## In2Co (space group Fddd, No. 70)
GGA-PBEsol results
electronic DOS in a window of about ±0.4 eV centered on the Fermi energy: 0.945 states/eV per atom

## ZnMgLi2Na2Te4 (space group Cm, No. 8), under uniaxial strain of +2.4% in the [010] direction
GGA-PBEsol results
mean atomic volume: 26.8 Å3/atom

## SnFeNbLi (space group F-43m, No. 216)
HSE06 results
calculated VBM–CBM gap: 1.23 eV

## Ni3Te2 (space group Cmcm, No. 63)
r²SCAN results
electronic DOS in a window of about ±0.2 eV centered on the Fermi energy: 0.672 states/eV per atom

## BaCuAg2In (space group I4mm), -3% uniaxial strain along [001]
PET-OMat-S (machine-learned potential) results
total energy per atom referenced to zero strain: 2.039 meV per atom
uniaxial stress (tension positive): -0.891 GPa

## RbNaMgCdBi2 (space group Pmm2)
HSE06 results
ΔH_f: -0.44 eV per atom

## hexagonal WC (space group P-6m2), -2.4% uniaxial strain along [1-100]
r²SCAN results
a-axis length: 2.866 Å
cell length c: 2.844 Å
density: 15.83 g/cm^3
average nearest-neighbor distance: 2.179 Å
d_min(W–first shell): 2.179 Å
d_max from W to its first coordination shell: 2.198 Å
experiment: unstrained WC (hexagonal, P-6m2): density 15.6 g/cm³; unstrained WC (α, hexagonal, P-6m2): a = 2.906, c = 2.839 Å

## GaAl3O4 (space group C2, No. 5), (001) biaxial strain, ε = -1%
vdW-DF3-opt2 results
remark: doubtful
electron band mass: 0.92 m_e